| formula | symmetry | theory | result |
|---|---|---|---|
| Mg2RuIrP2 | Ibam | r²SCAN | electrons per atom (filled shells, Ru 4d) 7.5; band centre from the Fermi level (filled shells, Ru 4d) -3.30 eV; electrons per atom (filled shells, Ir 5d) 8.0; band centre from the Fermi level (filled shells, Ir 5d) -3.94 eV; electrons per atom (filled shells, P 3p) 4.0; band centre from the Fermi level (filled shells, P 3p) -5.22 eV |
| CuZrF6 | I4/mmm | r2SCAN+U | electrons per atom (filled shells, Cu 3d) 9.0; band centre from the valence band top (filled shells, Cu 3d) -2.78 eV; electrons per atom (filled shells, Zr 4d) 1.5; band centre from the valence band top (filled shells, Zr 4d) -3.78 eV; electrons per atom (filled shells, F 2p) 5.6; band centre from the valence band top (filled shells, F 2p) -2.88 eV |
| triclinic BaF8Sn2V | P-1, triclinic | r2SCAN+U | electrons per atom (filled shells, Ba 5p) 5.9; band centre from the valence band top (filled shells, Ba 5p) -13.25 eV; electrons per atom (filled shells, Sn 5s) 1.6; band centre from the valence band top (filled shells, Sn 5s) -5.56 eV; electrons per atom (filled shells, Sn 5p) 1.0; band centre from the valence band top (filled shells, Sn 5p) -5.64 eV |
| tetragonal ordered Ta1.5Nb0.5Se | P4mm, tetragonal | r2SCAN+rVV10 | electrons per atom (filled shells, Ta 5d) 4.0; band centre from the Fermi level (filled shells, Ta 5d) -2.54 eV; electrons per atom (filled shells, Nb 4d) 4.3; band centre from the Fermi level (filled shells, Nb 4d) -2.95 eV; electrons per atom (filled shells, Se 4p) 4.3; band centre from the Fermi level (filled shells, Se 4p) -5.01 eV |